DFT results

Crystal & Case & Functional & Remark & Gibbs free energy barrier at 25 °C (largest rise from the reactants or any preceding minimum) [kJ/mol] \\
\hline
the aqueous cleavage of the Si-C bond of SiF3-CH=CH2 (a cluster model of a low-k film, as made or after a plasma) by F⁻ & 3 further explicit waters, etchant at 1 mol/L, an alternative to the lowest path found, associative path & ωB97M-V/SMD//B3LYP-D4 & this method missed its lab check; rough, as a constrained structure stands in for a saddle & 118.2 \\